DFT results

[r²SCAN] tetragonal Al2 Ir3 Ti1(116) surface [P4/mmm, no. 123]: work function φ = 4.38 eV
[r²SCAN+rVV10] tetragonal Mg1 Pd2 Pt5(114) surface [I4/mmm, no. 139]: work function φ = 5.22 eV
[r²SCAN] hexagonal As1 Cr1(10-11) surface [P63/mmc, no. 194]: work function φ = 4.32 eV
[r²SCAN] tetragonal Al3 Mg1 Ni1(112) surface [P4/mmm, no. 123], no spin: work function φ = 4.03 eV
[r²SCAN] tetragonal Ga2 Ta3(201) surface [P4/mbm, no. 127]: work function φ = 4.64 eV
[r²SCAN] orthorhombic As2 Nd3 Se1(103) surface [Immm, no. 71]: work function φ = 2.99 eV
[r²SCAN] monoclinic Ag3 Ge1 Pd6(113) surface [P21/m, no. 11]: work function φ = 4.76 eV
[r²SCAN] tetragonal Fe3 Si1(110) surface [P4/mmm, no. 123]: work function φ = 4.71 eV